r2SCAN on HSE06 geometries predicts that the W_Hf defect in polar orthorhombic HfO₂ in Pca2₁ (charge +1, spin 1/2, about C1 symmetry, nucleus: Hf with 7 O at 2.03 to 2.30 Å, 3.93 Å from the atom with the most spin) (remark: hardly checked against measurements for such a metal; the electron may be partly the host's own; the isotropic part lacks core polarization) has a ¹⁷⁷Hf Fermi contact hyperfine interaction of 6.23 MHz and a ¹⁷⁷Hf dipolar HFC A_dip (A∥ = A_iso + 2A_dip) of 0.57 MHz.
r2SCAN+rVV10 gives a gain peak (mostly the symmetric C-H stretch of CH2 bonded to C and Ir) in the infrared difference spectrum (after less before, reacting groups only, field normal to the surface, 20 cm-1 line width) of the step Pt(MeCp)Me3 → C9H15Pt* + H* (Pt(MeCp)Me3 dissociates at a C-H bond of the ring's methyl) on bare Ir(111) (1.0 nm² cell) (remark: not checked against measurements; the product may have lower forms) an IR intensity gained per cell (single-line equivalent at equal height) of 1.3 km/mol.
DD-r2SCAN gives the (Mg_B–Si_B) defect complex in cubic BN in F-43m (ground-state configuration in each charge state) (remark: not checked against measurements) a minimum principal component of the elastic dipole tensor, charge state +1, Fermi level at the valence band maximum (positive for expansion) of 37.5 eV, an elastic dipole tensor, middle principal component, q = +1, E_F at VBM, positive if the defect expands the lattice of 44.0 eV and an elastic dipole tensor, max. principal value (q = +1, E_F at VBM, > 0 for expansion) of 44.4 eV.
r2SCAN+rVV10 predicts that the etch step (*Ge)2(*SiH)Ge• + Cl2(g) → (*Ge)2(*SiH)GeCl + Cl(g) (the dangling bond taking Cl from Cl2) on Si₀.₅Ge₀.₅(100)-2×1 with one H saturating the dangling bond of each dimer atom (1.22 nm² surface cell) (remark: not checked against measurements; one random arrangement of the alloy; without the halogen atom's spin-orbit coupling) has an energy of adsorption before reaction (negative = favourable) of -0.30 eV.
r2SCAN+rVV10//rev-vdW-DF2 predicts that Al(CH₃)₂Cl(ads) → Al(CH₃)Cl(ads) + CH₃(ads) on CoAl(110) (Al/Co termination, Al precoverage 14.3 nm⁻²) (surface cell area 0.91 nm²) (remark: the same calculation in rev-vdW-DF2 missed its lab check on clean surfaces' barriers; the slab's lower magnetic state isn't used; the clean surface's value is doubtful) has a transition-state energy relative to that on the clean surface, both referenced to the gas phase of -0.01 eV.
HSE gives the (Ga_Mg–Va_O) defect complex in cubic MgO in Fm-3m (charge 0, spin 1/2, about C4v symmetry, nucleus: Mg with 5 O at 2.06 to 2.11 Å, 2.86 Å from the atom with the most spin, mean of 4 alike) a ²⁵Mg quadrupolar coupling constant C_Q of 3.97 MHz, a nuclear quadrupole coupling asymmetry η of 0.14, a Voronoi atomic spin population ρ of 0.052 electrons, a net s-electron spin within the atom's projector augmented-wave sphere of 0.003 electrons, a local p-channel spin population (PAW-sphere projection) of 0.003 electrons and a d-orbital spin population in the atom's PAW sphere of 0.001 electrons.
TASK predicts that a V_O–N complex near the SiO₂/polar GaN interface (a-SiO₂/GaN(0001) Ga-face, interface 1, 0.7 Å into the a-SiO₂) (remark: one site in one model; one charge is only metastable; the same calculation in HSE06 missed its lab check) has a (+1/0) charge transition level above the VBM of GaN of -0.06 eV.
HSE06 ΔSCF on r2SCAN+rVV10 geometries predicts that a surface Ti atom (bonded to 4 O, and to O of the adsorbate; 1.5 Å below the adsorbate-free surface's top heavy atom) beside reacted MeCHO (turned into C2H5O2 (with OH from the slab, on Ti)) on anatase TiO₂(001) hydroxylated to 4.7 terminal OH groups/nm² (surface coverage 0.78 nm⁻²) (remark: the real surface's full reconstruction is left out; other products may be lower; less sure for a transition metal in a compound) has a XPS chemical shift of Ti 2p3/2 from the substrate component of -0.50 eV.